Calculated properties

We ran r2SCAN on CaGa₂WTe₆ (P-1) and found that its E_form is -0.56 eV per atom.

When ZrAg₄As₃ (Cm) is calculated with r²SCAN+rVV10, the E_form is -0.33 eV per atom.

We ran r2SCAN on Ba₂CaMnSe₄ (Pnma) and found that its E_form is -1.98 eV per atom.

We ran r²SCAN+rVV10 on SbB₂CO₆ (P-1) and found that its E_form is -1.89 eV per atom.